formula; space group; case; functional; result; lab value
ZnAl3; Pm-3m; -; r2SCAN; "shear modulus 34 GPa; elastic modulus (E) 90 GPa"; -
Si6As8Se3; P31m; -; TASK; theoretical band-gap energy 1.2 eV; -
Na3SbSeS3; R3c; -; r²SCAN+rVV10; "piezoelectric d coefficient for hydrostatic loading 10.0 pC/N; minimum principal converse piezoelectric coefficient d with the field along the polar axis -6.2 pC/N; maximum shear-mode piezoelectric charge coefficient 24.1 pC/N; largest squared coupling factor of the thickness-shear mode 6.7 %"; -
monoclinic tungsten(IV) oxide; P21/c; -; HSE06; heat of formation -1.9 eV atom⁻¹; formation enthalpy -134 kcal/mol, or -1.94 eV/atom
RbAgCdTe2; Cccm; (010)-oriented surface; r²SCAN+rVV10; E_vac − E_VBM 2.8 eV; -
OsMo2Te4; P-1; temperature: 600, bands: hse06, carriers: electrons, doping: 19; strained cells' stresses (r²SCAN+rVV10); longitudinal elastic modulus (AMSET input) 86 GPa; -
MgAl3; P3m1; -; r2SCAN; average volume per atom 18 Å3/atom; -
Cu2CdSiS4; Pmc21; (110)-oriented surface; r2SCAN; E_vac − E_VBM 4.9 eV; -
monoclinic tantalum trisulphide; -; -; vdW-DF3-opt2; heat of formation -0.9 eV atom⁻¹; -
BaCuScTeSe2; Cmcm; -; r²SCAN+rVV10; average volume per atom 26 Å3/atom; -
CeHf2O6; P-31m; -; r2SCAN; incompressibility 170 GPa; -
HgSe2; Pa-3; -; r²SCAN+rVV10; heat of formation -0.1 eV atom⁻¹; -
Y3Ta3OsIr4PtSb6; Pmm2; -; r²SCAN with the gap of HSE06, with independent particles; "optical constant k of the film at 365 nm 2.58; film refractive index at 365 nm 3.97"; -
Cu3Ta7O19; C2; temperature: 300; r²SCAN+U; "largest eigenvalue of κ_lat (r2SCAN+U, phonon BTE, T = 300 K) 2.60 W/m·K; r2SCAN+U BTE mean phonon thermal conductivity at room temperature neglecting phonon-isotope scattering 2.38 W/m·K; relative weight of four-phonon processes in the scattering of heat-conducting phonons at room temperature (r2SCAN+U Boltzmann transport) 17.1 %; r2SCAN+U BTE phonon MFP at 50% thermal conductivity accumulation at room temperature 4.1 nm; BTE-calculated LTC along the a axis at room temperature using r2SCAN+U 2.37 W/m·K; lattice thermal conductivity along the b axis at room temperature (BTE, r2SCAN+U) 2.31 W/m·K"; -
ZnAs2Cl2; P-3m1; -; rev-vdW-DF2; heat of formation -0.7 eV atom⁻¹; -
Pt3S2; Cmmm; -; r²SCAN+rVV10, from the optical spectrum; free-carrier plasma energy 4.43 eV; -